Simulation summary

Task: estimate the DFT (r2SCAN) result for orthorhombic Y5AgAlBi (Fmmm).
Answer: B_0 58 GPa

Task: estimate the the study of adsorption in HSE06+D4 (starting from r2SCAN's structures) result for the (0001) face of rhombohedral CdAl2O4 (R-3m).
Answer: H adsorption energy (HSE06+D4) 1.48 eV

Task: estimate the r2SCAN+rVV10 result for the (11-20) surface of InSBr (R3m).
Answer: surface formation energy 0.35 J/m2

Task: estimate the the study of a defect (r2SCAN, against HSE06's band edges) result for a substitutional phosphorus impurity at the sulfur site (P_S) in sulvanite-type Cu3TaS4 (P-43m).
Answer: mid-gap defect formation energy in the most favourable chemical-potential limit 0.95 eV

Task: estimate the DFT (r2SCAN) result for In8Ga6AlMoF32 (P1) (remark: the magnetic order is undecided).
Answer: total magnetic moment per atom 0.06 Bohr magnetons per atom

Task: estimate the DFT (r2SCAN) result for the (001) surface of TaMo7Ge8Si8 (P4mm).
Answer: surface formation energy 1.48 J/m2

Q: What does DFT (r2SCAN) give for monoclinic Mn2AuTe6 (P21/c)?
A: The modulus of rigidity (G) is 20 GPa and the Young's modulus (Y) is 53 GPa.

Task: estimate the r2SCAN+rVV10 result for the (0 5 1) face of orthorhombic PtAg2 (Immm).
Answer: vacuum work function 4.79 eV

Q: What does RPBE give for the (1 1 1) face of half-Heusler MgPtSb?
A: The ΔE_ads(CH3) at the RPBE level is 0.59 eV.

Task: estimate the r2SCAN+U result for orthorhombic Pr2NiO4 (Cmce).
Answer: B_0 149 GPa

Task: estimate the DFT-PBEsol result for Ni3Sn-type LaAl3.
Answer: total magnetic moment per atom 0.00 Bohr magnetons per atom

Q: What does DFT-PBEsol give for BaZn2Ga2N4 (P42/m)?
A: The total magnetic moment per atom is 0.00 Bohr magnetons per atom.

Task: estimate the r2SCAN+rVV10 result for the (0 2 1) face of monoclinic PdIn2I8 (C2/m).
Answer: surface formation energy 0.13 J/m2

Q: What does DFT (r2SCAN) give for Ni8Cd2Zn5Al2 (I4/mmm)?
A: The B_0 is 144 GPa.

Q: What does DFT (r2SCAN) give for the (11-20) surface of Ti5Si3C (P63/mcm)?
A: The vacuum work function is 4.64 eV.

Q: What does hybrid DFT (HSE06) give for CaSnO3 (R-3)?
A: The theoretical minimum direct band gap is 5.07 eV.